Formula & Symmetry & Case & Functional & Remark & Highest-frequency Γ mode without LO–TO splitting [1/cm] \\
\hline
TaCo2B2 & I4/mmm & -0.75% biaxial strain in the (110) plane & hybrid DFT (HSE06) & without LO-TO splitting & 678 \\